LDA predicts that a 2D slab of CoTeBr [Pmmn, no. 59] (2 layers thick) has a density of states within about 0.2 eV of the Fermi level of 0.585 states/eV per atom and a largest spin moment on one atom of 0.000 μB.
PBEsol gives the ThCr2Si2-type SrCo2Si2 (100) surface [I4/mmm, no. 139] (3.9-Å-thick slab) a density of states within about 0.2 eV of the Fermi level of 1.181 states/eV per atom.